Computed values

LC-ωPBE-D3(BJ)/SMD//B3LYP-D4 predicts that the aqueous cleavage of the Si-O bond of Si(OH)2(O⁻)-OSiH3 (a cluster model of SiO2 in an alkali) by HF with H3O⁺ (3 further explicit waters, etchant at 1 mol/L, its parts already together, associative path) (remark: this method missed its lab check) has a Gibbs free energy of association of the separated reactants into the reactant complex at 25 °C of -74.7 kJ/mol, a G(TS1) − G(separated reactants) for Si–F formation at 25 °C of -39.6 kJ/mol, a free energy of intermediate 1 (adduct) at 25 °C with respect to the separated reactants of -58.4 kJ/mol, a G_rel of the 2nd TS (H transfer, 25 °C, reference: reactants at infinite separation) of -55.4 kJ/mol, a ΔG of the second intermediate vs. separated reactants (adduct, 25 °C) of -56.1 kJ/mol and a ΔGPC relative to isolated reactants (T = 25 °C) of -87.0 kJ/mol. r2SCAN-D4/SMD//B3LYP-D4 predicts that the aqueous cleavage of the Ga-N bond of [Ga(OH)3-NH2]⁻ (a cluster model of GaN in an alkali) by F⁻ (3 further explicit waters, etchant at 1 mol/L, a path on which the metal first binds the new group) (remark: this method missed its lab check; continuum solvation is poor at so high a charge; includes the metal's uptake of water; the metal may hold too few waters) has a Gibbs free energy of association of the separated reactants into the reactant complex at 25 °C of -2.6 kJ/mol, a G(TS1) − G(separated reactants) for Ga–F formation at 25 °C of 33.3 kJ/mol, a Gibbs free energy of the intermediate (bond intact, new non-water ligand on the metal) relative to the separated reactants at 25 °C of 14.3 kJ/mol, a free energy of the second transition state (Ga–N bond breaking) relative to the isolated reactants at 25 °C of 24.7 kJ/mol and a ΔGPC relative to isolated reactants (T = 25 °C) of 1.6 kJ/mol. r2SCAN-D4/SMD//B3LYP-D4 predicts that Ge-H oxidation of the Ge model cluster GeH(GeH3)(OH)-H by HO2⁻(aq) (explicit solvation by 3 extra waters, 1 molar etchant, oxidation in more than one elementary step) (remark: this method missed its lab check) has a Gibbs free energy of association of the separated reactants into the reactant complex at 25 °C of 9.1 kJ/mol, a ΔG(INT) vs. separated reactants (adduct, 25 °C) of 11.9 kJ/mol, a relative free energy ΔG of transition state 2 (H–O formation with rupture of Ge–H and O–O) at 25 °C with the separated reactants taken as zero of 67.9 kJ/mol and a ΔGPC relative to isolated reactants (T = 25 °C) of -361.8 kJ/mol. ωB97M-V/C-PCM//B3LYP-D4 predicts that the aqueous cleavage of the Si-Si bond of SiH(NH2)2-SiH3 (a cluster model of silicon-rich nitride) by OH⁻ (associative pathway, 3 additional explicit waters, etchant concentration 1 mol/L) (remark: this method missed its lab check) has a Gibbs free energy of association of the separated reactants into the reactant complex at 25 °C of 38.6 kJ/mol, a G(TS1) − G(separated reactants) for Si–O formation at 25 °C of 44.0 kJ/mol, a free energy of intermediate 1 (adduct) at 25 °C with respect to the separated reactants of 16.8 kJ/mol, a G_rel of the second TS (Si–Si bond rupture, 25 °C, zero at the isolated reactants) of 19.3 kJ/mol, a ΔG(separated reactants → Int2) at 25 °C, with the bond cleaved and a new substituent on the central atom of -15.8 kJ/mol and a G_rel of the 3rd TS (H transfer, T = 25 °C, zero at separated reactants) of -2.5 kJ/mol.